[r2SCAN+rVV10] Ru₂Sb (Fm3̄m, No. 225): theoretical density = 9.89 g/cc, formation energy with respect to competing phases = 565 meV atom⁻¹, E_coh = 4.95 eV per atom, D(EF) = 1.07 per eV per atom
[r2SCAN+rVV10] K2AgFeCl6 (P21/c): theoretical density = 3.10 g/cc, formation energy with respect to competing phases = -9 meV atom⁻¹, E_coh = 3.34 eV per atom
[r2SCAN+U] RbNaNi₂F₆ (P4mm, No. 99): theoretical density = 4.34 g/cc
[r2SCAN+rVV10] LiCuNbBr7 (C2/m): theoretical density = 4.45 g/cc, formation energy with respect to competing phases = 10 meV atom⁻¹, E_coh = 3.30 eV per atom
[r²SCAN] Sr(ClO₄)₂ (I4̄, No. 82): theoretical density = 3.06 g/cc, formation energy with respect to competing phases = 107 meV atom⁻¹, E_coh = 3.16 eV per atom [lab value: Sr(ClO4)2 (phase not stated): density = 3 g/cm³ (298 K)]
[r²SCAN] Ag5Pb2O6 (P-31m): theoretical density = 8.80 g/cc, formation energy with respect to competing phases = -10 meV atom⁻¹, E_coh = 3.42 eV per atom, D(EF) = 0.10 per eV per atom
[r²SCAN] TiCu₂P₂ (P3̄m1, No. 164): theoretical density = 5.52 g/cc, formation energy with respect to competing phases = -5 meV atom⁻¹, E_coh = 4.45 eV per atom, D(EF) = 0.18 per eV per atom
[GGA-PBE] SmCu2Ge2 (I4/mmm): theoretical density = 8.02 g/cc, D(EF) = 0.25 per eV per atom
[GGA-PBE] RbAlGeO₄ (Cc, No. 9): theoretical density = 3.56 g/cc, E_coh = 5.16 eV per atom
[r²SCAN] Sc2Ni2AlSi (Pmc21): theoretical density = 4.75 g/cc, formation energy with respect to competing phases = 24 meV atom⁻¹, E_coh = 5.02 eV per atom, D(EF) = 0.54 per eV per atom
[r²SCAN] OsP4H4 (C2/m): theoretical density = 4.97 g/cc, formation energy with respect to competing phases = 92 meV atom⁻¹, E_coh = 3.61 eV per atom, D(EF) = 0.16 per eV per atom
[r²SCAN] Li₃FeN₂ (P2₁/m, No. 11): theoretical density = 3.13 g/cc, E_coh = 3.66 eV per atom
[GGA-PBE] Ti2Ta6O11 (P-3m1): theoretical density = 9.52 g/cc, formation energy with respect to competing phases = 75 meV atom⁻¹, E_coh = 7.33 eV per atom, D(EF) = 0.18 per eV per atom
[r2SCAN+D4] Si(NH₃)H₃I (R3m, No. 160): theoretical density = 1.60 g/cc
[r2SCAN+rVV10] BaCu₂O₃ (I4₁/amd, No. 141): theoretical density = 5.85 g/cc, formation energy with respect to competing phases = -2 meV atom⁻¹, E_coh = 4.72 eV per atom
[r2SCAN+U] Ac₂MnPdO₆ (P2₁/c, No. 14): theoretical density = 8.99 g/cc